rev-vdW-DF2 predicts that an ordered monolayer of the sulfonic acid C4H10O3S (R-SO3H → RSO3* + H*, R = butyl, H* on a surface anion) on clean h-La$_{2}$O$_{3}$(0001) surface (grafting density 2.99 molecules/nm², 2 per simulation cell) (remark: includes a rearrangement of the surface) has a number of gauche bonds in the tails of 0 per cell, a mean number of bonds to the surface of 4.5 per molecule and a mean bond length from the molecule's O to the surface's La of 2.82 Å.
rev-vdW-DF2 gives an ordered monolayer of the amine C12H27N (R-NH2 → RNH2*, R = dodecyl) on clean Ta-terminated θ-TaN(0001) (grafting density 4.48 molecules/nm², 1 per simulation cell) a number of gauche bonds in the tails of 0 per cell, a mean number of bonds to the surface of 1 per molecule and a bond length from the molecule's N to the surface's Ta of 2.33 Å.
rev-vdW-DF2 gives an ordered monolayer of the alcohol C12H26O (R-OH → RO* + ½ H2, R = dodecyl) on clean platinum (111) surface (grafting density 4.28 molecules/nm², 2 per simulation cell) a number of gauche bonds in the tails of 0 per cell, a mean number of bonds to the surface of 1 per molecule and a mean bond length from the molecule's O to the surface's Pt of 2.00 Å.
rev-vdW-DF2 gives an ordered monolayer of the alkyne C14H26 (R-C≡CH → RCC* + ½ H2, R = dodecyl) on unfunctionalized NiAl(110) (grafting density 3.46 molecules/nm², 2 per simulation cell) a number of gauche bonds in the tails of 0 per cell, a mean number of bonds to the surface of 5.5 per molecule, a mean bond length from the molecule's C to the surface's Al of 2.17 Å and a mean bond length from the molecule's C to the surface's Ni of 2.07 Å.
rev-vdW-DF2 predicts that an ordered monolayer of the thiol C12H26S (R-SH → RS* + H*, R = dodecyl, H* on a surface anion) on clean (1-102) facet of α-phase Al$_{2}$O$_{3}$ (grafting density 2.74 molecules/nm², 2 per simulation cell) has a number of gauche bonds in the tails of 0 per cell, a mean number of bonds to the surface of 1 per molecule and a mean bond length from the molecule's S to the surface's Al of 2.31 Å.